DFT results

DFT (r2SCAN) run on tetragonal CsFe2AsS (I4mm, #107) finished: density = 5.04 g/cm^3, energy above the convex hull of competing phases = 6 meV atom⁻¹, atomization energy per atom = 3.79 eV/atom
DFT (r2SCAN) run on tetragonal LaCoO2F (P4/mmm, #123) finished: density = 6.77 g/cm^3, energy above the convex hull of competing phases = 323 meV atom⁻¹, atomization energy per atom = 5.69 eV/atom
DFT (r2SCAN) run on tetragonal RaFe2As2 (I4/mmm, #139) finished: density = 7.20 g/cm^3, energy above the convex hull of competing phases = -84 meV atom⁻¹, atomization energy per atom = 3.93 eV/atom, density of states at the Fermi energy = 0.05 per eV per atom
DFT-PBE run on tetragonal Ba2AlF7 (P4_2/m, #84) finished: density = 4.08 g/cm^3, energy above the convex hull of competing phases = 25 meV atom⁻¹, atomization energy per atom = 5.29 eV/atom
DFT-PBE run on monoclinic lithium metahafnate (C2/c, #15) finished: density = 6.49 g/cm^3, energy above the convex hull of competing phases = -19 meV atom⁻¹, atomization energy per atom = 5.93 eV/atom [experiment: Li2HfO3 (Cc): density 6.54 g/cm³ (directly measured, not X-ray density)]
DFT (r2SCAN) run on NaMn2GaO4 (I-4) finished: density = 4.28 g/cm^3, energy above the convex hull of competing phases = 50 meV atom⁻¹, atomization energy per atom = 4.65 eV/atom
DFT (r2SCAN) run on BaMgSiO4 (I-4) finished: density = 3.87 g/cm^3, energy above the convex hull of competing phases = 90 meV atom⁻¹, atomization energy per atom = 5.92 eV/atom
DFT (r2SCAN) run on ThFe2Ge2 (I4/mmm) finished: density = 9.12 g/cm^3, atomization energy per atom = 5.03 eV/atom, density of states at the Fermi energy = 0.39 per eV per atom
r2SCAN+U run on CoFe3O6 (C2) finished: density = 5.33 g/cm^3, energy above the convex hull of competing phases = 41 meV atom⁻¹
DFT (r2SCAN) run on tetragonal CsFe2PTe (I4mm, #107) finished: density = 5.21 g/cm^3, atomization energy per atom = 3.61 eV/atom
r2SCAN+U run on rhombohedral CrVO3 (R3m, #160) finished: density = 4.82 g/cm^3, energy above the convex hull of competing phases = 147 meV atom⁻¹, density of states at the Fermi energy = 0.26 per eV per atom
DFT (r2SCAN) run on CdI2-type cobaltous bromide finished: density = 4.71 g/cm^3, energy above the convex hull of competing phases = -197 meV atom⁻¹, atomization energy per atom = 3.11 eV/atom [experiment: density 4.91 g/cm³ (hexagonal, 298 K), cohesive energy 3.1 eV per atom]
DFT (r2SCAN) run on orthorhombic yttrium monoaluminate finished: density = 5.35 g/cm^3, energy above the convex hull of competing phases = -2 meV atom⁻¹, atomization energy per atom = 6.89 eV/atom [experiment: density 5.35 g/cm³ (perovskite, from unit-cell volume)]
DFT (r2SCAN) run on rhombohedral YZnPO (R-3m, #166) finished: density = 5.09 g/cm^3, energy above the convex hull of competing phases = -38 meV atom⁻¹, atomization energy per atom = 5.04 eV/atom
DFT (r2SCAN) run on tetragonal BaCaAlF7 (P-42_1m, #113) finished: density = 3.75 g/cm^3, energy above the convex hull of competing phases = 127 meV atom⁻¹, atomization energy per atom = 5.39 eV/atom
DFT (r2SCAN) run on tetragonal Ba2YMn3O8 (P4/mmm, #123) finished: density = 6.18 g/cm^3, energy above the convex hull of competing phases = 14 meV atom⁻¹, atomization energy per atom = 5.64 eV/atom, density of states at the Fermi energy = 0.12 per eV per atom
DFT (r2SCAN) run on RbCaAs (P4/nmm) finished: density = 3.17 g/cm^3
DFT (r2SCAN) run on cubic BaFeO3 (Pm-3m) finished: density = 6.55 g/cm^3, atomization energy per atom = 5.24 eV/atom, density of states at the Fermi energy = 0.11 per eV per atom [experiment: BaFeO3 (perovskite type): density 6.303 g/cm³ (X-ray cell volume)]
DFT (r2SCAN) run on cubic MnBe (Pm-3m, #221) finished: density = 5.24 g/cm^3, energy above the convex hull of competing phases = 39 meV atom⁻¹, atomization energy per atom = 3.65 eV/atom, density of states at the Fermi energy = 0.31 per eV per atom
DFT-PBE run on MnNiZn (P4mm) finished: density = 7.79 g/cm^3, energy above the convex hull of competing phases = 97 meV atom⁻¹, atomization energy per atom = 3.33 eV/atom, density of states at the Fermi energy = 0.60 per eV per atom